Simulation summary

rhombohedral Mo3V3Si2 [R32], [1-100]–[0001] shear strain: +3.6%; DFT-r2SCAN; mean nearest-neighbour (NN) spacing: 2.438 angstrom; distance from silicon to the closest atom in its first coordination shell: 2.596 angstrom; longest Si–neighbour distance in the first coordination sphere: 2.752 angstrom
trigonal BeCdPb2S4 [P3m1], in the Pb2CdBeSe4 lattice; DFT-HSE06; mean nearest-neighbour (NN) spacing: 2.531 angstrom; average distance from the S site to the atoms in its nearest-neighbour shell: 2.710 angstrom
cubic Ti3ZnLi2O8 [P2_13], +1.6% equibiaxial strain in (001), other strain components zero; DFT-r2SCAN; mean nearest-neighbour (NN) spacing: 1.930 angstrom; distance from titanium to the closest atom in its first coordination shell: 1.860 angstrom; longest Ti–neighbour distance in the first coordination sphere: 2.093 angstrom
tetragonal Sc2SrS4 [I422], in the SrAl2S4 lattice; DFT-HSE06; mean nearest-neighbour (NN) spacing: 2.506 angstrom; average Sc-site bond length (4 nearest neighbors): 2.403 angstrom
tetragonal BAs [P4_2/mnm], in the BP lattice; DFT-HSE06; mean nearest-neighbour (NN) spacing: 1.933 angstrom; average As-site bond length (4 nearest neighbors): 1.962 angstrom
monoclinic DyHO2 [P2_1/m], in the SmHO2 lattice; DFT-PBEsol; mean nearest-neighbour (NN) spacing: 1.634 angstrom; average Dy-site bond length (7 nearest neighbors): 2.372 angstrom
rhombohedral Sb4MnSe8 [R-3m], in the Ti4MnSe8 lattice; DFT-PBEsol; mean nearest-neighbour (NN) spacing: 2.560 angstrom; average Sb-site bond length (6 nearest neighbors): 2.748 angstrom
Cu3NS4 [I-42m], on the lattice of Cu3BS4; DFT-r2SCAN; mean nearest-neighbour (NN) spacing: 2.054 angstrom; average N-site bond length (4 nearest neighbors): 1.932 angstrom
rhombohedral HgCoF2 [R-3m], AFM ↑↑↓↓; DFT-PBEsol; mean nearest-neighbour (NN) spacing: 2.249 angstrom
GeGa2Se4, two-dimensional crystal; r2SCAN+rVV10; mean nearest-neighbour (NN) spacing: 2.546 angstrom; vertical height h between the lowest and highest atoms: 9.543 angstrom; lattice parameter a: 3.736 angstrom; average Ga-site bond length (6 nearest neighbors): 2.636 angstrom
tetragonal Ag5ZrLu4 [P4/mmm], [001]–[110] shear strain: +3.6%; DFT-r2SCAN; mean nearest-neighbour (NN) spacing: 2.984 angstrom; distance from zirconium to the closest atom in its first coordination shell: 2.943 angstrom; longest Zr–neighbour distance in the first coordination sphere: 3.063 angstrom
tetragonal CdRb2GeSe4 [I-4], in the K2CdGeSe4 lattice; DFT-HSE06; mean nearest-neighbour (NN) spacing: 2.646 angstrom; average distance from the Rb site to the atoms in its nearest-neighbour shell: 3.536 angstrom
tetragonal CrCu2GeSe4 [I-42m], in the Cu2CrSiSe4 lattice; DFT-r2SCAN; mean nearest-neighbour (NN) spacing: 2.395 angstrom; average Ge-site bond length (4 nearest neighbors): 2.377 angstrom
tetragonal AuPd6Fe [P4/mmm], in the FePd6Ni lattice; DFT-PBEsol; mean nearest-neighbour (NN) spacing: 2.651 angstrom; average Au-site bond length (12 nearest neighbors): 2.734 angstrom
tetragonal Al5Co4Ta [P4/mmm], +1% equibiaxial strain in (001), other strain components zero; DFT-r2SCAN; mean nearest-neighbour (NN) spacing: 2.502 angstrom; distance from aluminum to the closest atom in its first coordination shell: 2.460 angstrom; longest Al–neighbour distance in the first coordination sphere: 2.469 angstrom
monoclinic Ni2Co2PtFe2 [C2/m], in the Fe2PtPd2Ni2 lattice; DFT-PBEsol; mean nearest-neighbour (NN) spacing: 2.498 angstrom; average Co-site bond length (12 nearest neighbors): 2.616 angstrom